{"formula": "Si-terminated IrSi(011) slab (axes b < a < c) carrying adsorbed SiH₂Cl₂", "xc": "rev-vdW-DF2", "remark": "this method missed its lab check on binding energies; some starts fell apart, so it may be short-lived", "ΔG of adsorption at 200 °C and a pressure of 10 Pa, harmonic adsorbate model [eV]": 0.73, "ΔG of adsorption at 300 °C and a pressure of 10 Pa, harmonic adsorbate model [eV]": 0.96, "ΔG of adsorption at 400 °C and a pressure of 10 Pa, harmonic adsorbate model [eV]": 1.19}
{"formula": "Si₂Cl₆ adsorbed on the Si-terminated HfSi(210) surface (b < c < a)", "xc": "r2SCAN+rVV10//rev-vdW-DF2", "remark": "the same calculation in rev-vdW-DF2 missed its lab check on binding energies; a pose with a barely broken bond is lower; some starts fell apart, so it may be short-lived", "ΔG of adsorption at 200 °C and a pressure of 10 Pa, harmonic adsorbate model [eV]": -0.12, "ΔG of adsorption at 300 °C and a pressure of 10 Pa, harmonic adsorbate model [eV]": 0.15, "ΔG of adsorption at 400 °C and a pressure of 10 Pa, harmonic adsorbate model [eV]": 0.42}